Calculated properties

We ran DFT (r2SCAN) on the tetragonal Nb₈Mn(631) surface (I4/mmm, no. 139) and found that its work function is 3.80 eV. We ran DFT (r2SCAN) on the tetragonal ScNi₂Si₂(112) surface (I4/mmm, no. 139) (NM calculation) and found that its work function is 4.61 eV.